Computed values

With PBEsol, we obtain for the (110) surface of Ti3Ni5 (P4/mmm) (6.5 Å film) a workfunction of 4.39 eV.
Calculations on In2BiS (Fddd) with HSE06 yield a V/N of 26.5 Å³ per atom.
Calculations on a neutral vacancy on the Sr sublattice (VSr) (7-fold site) in PtSr₂I (P2₁/m, No. 11) (32-atom cell) with HSE06 yield an electronic density of states near the Fermi level (within about 0.4 eV) of 0.291 states/eV per atom.
With SCAN+rVV10, we obtain for ZrHf₂Mg (P4mm, No. 99) a theoretical band-gap energy of 0.00 eV.
Calculations on Br substituting for Cl (BrCl) in RbGeF₂Cl (P2₁/m, No. 11) (1 in 6) with r2SCAN yield a lattice parameter a of 5.625 angstrom, a unit-cell parameter b of 6.189 angstrom, a lattice constant c of 7.357 angstrom, an avg. dopant–NN distance of 2.567 angstrom and a change in cell volume per atom of 1.845 %.
With SOGGA, we obtain for SrNaAs (F4̄3m, No. 216) a Voigt–Reuss–Hill shear modulus of 17.37 GPa, a Young's modulus E in the Hill approximation of 44.09 GPa, a C11 of 61.33 GPa, a C12 of 17.07 GPa and a C44 of 14.77 GPa.
With PBEsol, we obtain for ScTiCo2 (Fm-3m) a K0 of 149 GPa.
Calculations on PdZrGe (Pnma, No. 62) with PET-OMat-S+D3(BJ) (machine-learned potential) yield a V/N of 16.8 Å³ per atom.